First-principles data

(0 1 0)-oriented NiAuSn8 surface in C222, 11.6 Å thick by PBE => avg. NN distance rNN 2.728 Å, z_max − z_min of the slab's atomic positions 8.604 Å, minimum interatomic distance 2.657 Å
(11-20)-oriented Ga2Al2PAs3 surface in R3m, 5.9 Å thick by LDA => avg. NN distance rNN 2.383 Å, z_max − z_min of the slab's atomic positions 4.452 Å, minimum interatomic distance 2.304 Å
(1 0 0)-oriented pyrite-type PdSe2 surface, 9.3 Å thick by PBEsol => avg. NN distance rNN 2.451 Å, z_max − z_min of the slab's atomic positions 7.705 Å, minimum interatomic distance 2.387 Å
(0 0 1)-oriented Fe4Co surface in I4/mmm, 21.4 Å thick by PBE => avg. NN distance rNN 2.451 Å, z_max − z_min of the slab's atomic positions 19.96 Å, minimum interatomic distance 2.446 Å
(11-20)-oriented NaCrSe2 surface in R-3m, 3.8 Å thick by PBE => avg. NN distance rNN 2.542 Å, z_max − z_min of the slab's atomic positions 2.211 Å, minimum interatomic distance 2.414 Å
(11-20)-oriented SrZrO2 surface in R3m, 7.3 Å thick by PBEsol => avg. NN distance rNN 2.086 Å, z_max − z_min of the slab's atomic positions 5.689 Å, minimum interatomic distance 1.926 Å
ScSbSeTe2 in R3m, ultrathin sheet, layer number N = 1 by PBE+D3(BJ) => avg. NN distance rNN 2.845 Å, vertical distance between the top and bottom atoms 6.921 Å, lattice parameter a 4.099 Å
(1 1 0)-oriented fcc Ir surface in Fm-3m, 4.1 Å thick by r2SCAN => avg. NN distance rNN 2.554 Å, z_max − z_min of the slab's atomic positions 2.496 Å, minimum interatomic distance 2.496 Å
CaMn2PAs in P3m1, (11-20) surface, 3.7 Å film by LDA => avg. NN distance rNN 2.350 Å, z_max − z_min of the slab's atomic positions 2.415 Å, minimum interatomic distance 2.193 Å
TiCuAl3 in P3m1, (11-20) surface, 4.2 Å film by PBEsol => avg. NN distance rNN 2.557 Å, z_max − z_min of the slab's atomic positions 2.425 Å, minimum interatomic distance 2.508 Å
(1 0 0)-oriented BVS4 surface in I-4, 10.1 Å thick by PBEsol => avg. NN distance rNN 1.942 Å, z_max − z_min of the slab's atomic positions 9.827 Å, minimum interatomic distance 1.802 Å
(1 0 1)-oriented beta-BaZn2As2 surface, 3.9 Å thick by PBEsol => avg. NN distance rNN 2.579 Å, z_max − z_min of the slab's atomic positions 2.456 Å, minimum interatomic distance 2.426 Å